Computed values

| Compound | System | Theory | Remark | Result |
|---|---|---|---|---|
| clean Ru(0001) | (ethylcyclopentadienyl)(pyrrolyl)ruthenium adsorbed on a full inhibitor layer of acetylacetone (enol) (bound by Hacac → C5H7O2* + ½ H2; 2.5 per nm²), less one molecule per cell,, 1.57 nm² supercell, gas pressure 10 Pa | transition-state theory on optB88-vdW//r2SCAN+rVV10 | not checked against measurements; with estimated vibrations | log10 of the equilibrium fractional coverage by the intact molecule at 250 °C, ignoring reactions -0.7 |
| clean W(110) | (cyclopentadienyl)tris(dimethylamido)hafnium adsorbed on a full inhibitor layer of methanesulfonic acid (bound by MeSO3H → CH3SO3* + ½ H2; 6.1 per nm²), less one molecule per cell,, 1.48 nm² supercell, gas pressure 10 Pa | transition-state theory on optB88-vdW//r2SCAN+rVV10 | not checked against measurements; with estimated vibrations | log10 of the equilibrium fractional coverage by the intact molecule at 250 °C, ignoring reactions -6.1 |
| bare Co(0001) | bis(cyclopentadienyl)cobalt adsorbed on a full inhibitor layer of bis(dimethylamino)dimethylsilane (bound by SiMe2(NMe2)2 → SiC6H17N2* + ½ H2; 0.7 per nm²), 1.47 nm² cell, gas at 10 Pa | transition-state theory on optB88-vdW//r2SCAN+rVV10 | not checked against measurements; with estimated vibrations | log10 of the equilibrium fractional coverage by the intact molecule at 250 °C, ignoring reactions -1.9 |
| α-cristobalite SiO2(101) surface with 4.9 OCH3 groups per nm² | aniline adsorbed, 1.63 nm² supercell, gas pressure 10 Pa | transition-state theory on optB88-vdW//r2SCAN+rVV10 | not checked against measurements | log10 of the equilibrium fractional coverage by the intact molecule at 250 °C, ignoring reactions -6.5 |
| hydroxylated monoclinic ZrO2(-111), with 4.5 bridging OH per nm² | tetrakis(dimethylamido)zirconium adsorbed, 1.33 nm² cell, gas at 10 Pa | transition-state theory on optB88-vdW//r2SCAN+rVV10 | not checked against measurements; includes a rearrangement of the surface | log10 of the equilibrium fractional coverage by the intact molecule at 250 °C, ignoring reactions 0.0 |
| clean Mo(110) | MoCl5 adsorbed on a full inhibitor layer of 1-hexyne (bound by BuCCH → C6H9* + ½ H2; 5.9 per nm²), 1.54 nm² supercell, gas pressure 10 Pa | transition-state theory on r2SCAN+rVV10 | not checked against measurements; the adsorbed precursor is ionized, so this holds only at about one per cell; with estimated vibrations | log10 of the equilibrium fractional coverage by the intact molecule at 400 °C, ignoring reactions -5.5 |
| clean Cu(111) | SiH4 adsorbed, 0.88 nm² supercell, gas pressure 10 Pa | transition-state theory on optB88-vdW//r2SCAN+rVV10 | not checked against measurements | log10 of the equilibrium fractional coverage by the intact molecule at 250 °C, ignoring reactions -10.4 |
| bare C54-TiSi2(001) | bis(acetylacetonato)dioxomolybdenum adsorbed, 1.57 nm² cell, gas at 10 Pa | transition-state theory on rev-vdW-DF2//r2SCAN+rVV10 | not checked against measurements; includes a rearrangement of the surface; the slab has a lower form | log10 of the equilibrium fractional coverage by the intact molecule at 250 °C, ignoring reactions 0.0 |
| a-Al2O3 with a surface OH coverage of 7.2 per nm² | MoO2Cl2 adsorbed on a full inhibitor layer of tris(dimethylamino)(methyl)silane (bound by SiMe(NMe2)3 + H* → SiC5H15N2* + C2H7N; 1.8 per nm²), less one molecule per cell,, 1.11 nm² supercell, gas pressure 10 Pa | transition-state theory on optB88-vdW//r2SCAN+rVV10 | not checked against measurements; one patch of a glass that a learned potential made; the slab has a lower form; with estimated vibrations | log10 of the equilibrium fractional coverage by the intact molecule at 400 °C, ignoring reactions -2.9 |
| amorphous Si2N2O (1.7 NH2/nm², 3.4 OH/nm², 3.4 NH/nm²) | SiCl4 adsorbed, 1.18 nm² supercell, gas pressure 10 Pa | transition-state theory on rev-vdW-DF2//r2SCAN+rVV10 | not checked against measurements; one patch of a glass that a learned potential made; the slab has a lower form | log10 of the equilibrium fractional coverage by the intact molecule at 250 °C, ignoring reactions -8.8 |
| bare TiN(100) surface | MoCl5 adsorbed on a full inhibitor layer of CF3COOH (bound by CF3COOH → C2O2F3* + ½ H2; 5.6 per nm²), less one molecule per cell,, 1.78 nm² supercell, gas pressure 10 Pa | transition-state theory on r2SCAN+rVV10 | not checked against measurements; with estimated vibrations | log10 of the equilibrium fractional coverage by the intact molecule at 400 °C, ignoring reactions -10.0 |
| a-HfO2 with a surface OH coverage of 6.7 per nm² | methoxo(methyl)bis(methylcyclopentadienyl)hafnium adsorbed on a full inhibitor layer of butylphosphonic acid (bound by BuPO3H2 + OH* → PC4H10O3* + H2O; 3.3 per nm²), less one molecule per cell,, 1.19 nm² supercell, gas pressure 10 Pa | transition-state theory on rev-vdW-DF2//r2SCAN+rVV10 | not checked against measurements; one patch of a glass that a learned potential made; with estimated vibrations | log10 of the equilibrium fractional coverage by the intact molecule at 250 °C, ignoring reactions -4.7 |
| amorphous WO3 slab with a surface OH density of 4.1 per nm², modeling the native oxide on tungsten | tetraisopropoxohafnium adsorbed, 1.46 nm² supercell, gas pressure 10 Pa | transition-state theory on HSE06-D3(BJ)//r2SCAN+rVV10 | not checked against measurements; one patch of a glass that a learned potential made | log10 of the equilibrium fractional coverage by the intact molecule at 250 °C, ignoring reactions -1.6 |
| clean NiSi(010) (Pnma setting, b the shortest axis) | HfCl4 adsorbed on a full inhibitor layer of butanethiol (bound by BuSH → C4H9S* + H*; 4.4 per nm²), 1.13 nm² supercell, gas pressure 10 Pa | transition-state theory on r2SCAN+rVV10 | not checked against measurements; the slab has a lower form; with estimated vibrations | log10 of the equilibrium fractional coverage by the intact molecule at 250 °C, ignoring reactions -7.5 |
| amorphous Si3N4 with 4.3 NH2 and 4.3 NH per nm² | MoCl5 adsorbed on a full inhibitor layer of benzoic acid (bound by PhCOOH + NH2* → C7H5O2* + NH3; 4.3 per nm²), less one molecule per cell,, 1.16 nm² cell, gas at 10 Pa | transition-state theory on rev-vdW-DF2//r2SCAN+rVV10 | not checked against measurements; one patch of a glass that a learned potential made; the slab has a lower form; with estimated vibrations | log10 of the equilibrium fractional coverage by the intact molecule at 400 °C, ignoring reactions -8.9 |
| a-TiO2 with a surface OH coverage of 4.1 per nm² | tricarbonyl(trimethylenemethane)ruthenium adsorbed on a full inhibitor layer of butylphosphonic acid (bound by BuPO3H2 + OH* → PC4H10O3* + H2O; 3.4 per nm²), 1.46 nm² supercell, gas pressure 10 Pa | transition-state theory on ωB97M-V//r2SCAN+rVV10 | not checked against measurements; one patch of a glass that a learned potential made; with estimated vibrations | log10 of the equilibrium fractional coverage by the intact molecule at 250 °C, ignoring reactions -6.8 |